Relaxed structures from a DFT study of these cases:
- rock-salt CaO with 4 Sr for Ca in 16 formula units; one quasi-random cell, stress-free
- rock-salt SrO; stress-free

They can include metastable forms, forms that only their symmetry keeps from distorting, and reference structures, such as a clean host or a free molecule. Many lattices were held, and may come from another functional. Learned potentials proposed many of the starting structures, and made any amorphous part.

A crystal, started in the rock salt structure (Ca3SrO4), relaxed in PBEsol with the lattice free:
{"group": "Fmm2", "cell": {"a": 9.735, "b": 13.735, "c": 13.75}, "sites": [["Ca", "8b", 0.25, 0.25, 0.2459], ["Ca", "8b", 0.25, 0.25, 0.4992], ["Ca", "8c", 0, 0.1249, 0.3745], ["Ca", "8c", 0, 0.1264, 0.6201], ["Ca", "8c", 0, 0.1264, 0.1229], ["Ca", "8d", 0.2464, 0, 0.4997], ["O", "4a", 0, 0, 0.0049], ["O", "4a", 0, 0, 0.2484], ["O", "4a", 0, 0, 0.4977], ["O", "4a", 0, 0, 0.7399], ["O", "8c", 0, 0.2468, 0.2444], ["O", "8c", 0, 0.2469, 0.5013], ["O", "16e", 0.243, 0.1283, 0.3765], ["O", "16e", 0.2499, 0.1284, 0.6197], ["Sr", "8c", 0, 0.1275, 0.8742], ["Sr", "8d", 0.2479, 0, 0.2469]]}

A crystal, started in the rock salt structure (Ca3SrO4), relaxed in r2SCAN+rVV10 with the lattice free:
{"group": "Fmm2", "cell": {"a": 9.762, "b": 13.773, "c": 13.79}, "sites": [["Ca", "8b", 0.25, 0.25, 0.246], ["Ca", "8b", 0.25, 0.25, 0.4992], ["Ca", "8c", 0, 0.1249, 0.3744], ["Ca", "8c", 0, 0.1264, 0.62], ["Ca", "8c", 0, 0.1264, 0.1229], ["Ca", "8d", 0.2464, 0, 0.4997], ["O", "4a", 0, 0, 0.005], ["O", "4a", 0, 0, 0.2484], ["O", "4a", 0, 0, 0.4977], ["O", "4a", 0, 0, 0.7397], ["O", "8c", 0, 0.2468, 0.2444], ["O", "8c", 0, 0.2469, 0.5013], ["O", "16e", 0.2429, 0.1284, 0.3765], ["O", "16e", 0.2499, 0.1284, 0.6196], ["Sr", "8c", 0, 0.1274, 0.8742], ["Sr", "8d", 0.2479, 0, 0.247]]}

A crystal, started in the rock salt structure (Ca3SrO4), relaxed in LDA with the lattice free:
{"group": "Fmm2", "cell": {"a": 9.62, "b": 13.571, "c": 13.588}, "sites": [["Ca", "8b", 0.25, 0.25, 0.2459], ["Ca", "8b", 0.25, 0.25, 0.4992], ["Ca", "8c", 0, 0.1249, 0.3745], ["Ca", "8c", 0, 0.1264, 0.62], ["Ca", "8c", 0, 0.1264, 0.1229], ["Ca", "8d", 0.2464, 0, 0.4998], ["O", "4a", 0, 0, 0.0052], ["O", "4a", 0, 0, 0.2484], ["O", "4a", 0, 0, 0.4977], ["O", "4a", 0, 0, 0.7394], ["O", "8c", 0, 0.2467, 0.2443], ["O", "8c", 0, 0.2468, 0.5014], ["O", "16e", 0.2427, 0.1285, 0.3766], ["O", "16e", 0.2499, 0.1285, 0.6196], ["Sr", "8c", 0, 0.1274, 0.8741], ["Sr", "8d", 0.2479, 0, 0.247]]}
